yttrium(III) oxide(010) in Pbcn (11.6 Å film) was studied in rSCAN, where its calculated electronic band gap equals 3.31 eV. Experimentally, bulk Y2O3 (cubic, Ia-3) has a band gap of 5.6 eV.

A two-dimensional crystal of AsBrSn2 in Pmn2_1 (1 layer) was studied in rev-vdW-DF2, where its calculated electronic band gap equals 0.55 eV.

Within PBEsol, MnFe2Co2 in C2/m is found to have a calculated electronic band gap of 0.00 eV.

Within HSE06, a two-dimensional crystal of BrPTi in P3m1 (1 layer) is found to have a calculated electronic band gap of 2.17 eV.

Br3I3Rb2S in R3m was studied in r2SCAN, where its calculated electronic band gap equals 0.92 eV.

rocksalt lead(II) selenide was studied in HSE06@PBE, where its calculated electronic band gap equals 0.54 eV. In experiments on it, the band gap is 0.26 eV (rocksalt, direct).

The (001) surface of rock-salt CsCl in Fm-3m (10.3 Å film) was studied in vdW-DF-C09, where its calculated electronic band gap equals 5.13 eV. In experiments on bulk CsCl (Pm-3m), the band gap is 8.3 eV.

Within HSE06, ordered Mg0.5Zn0.5F2 in P-42_1m is found to have a calculated electronic band gap of 7.10 eV.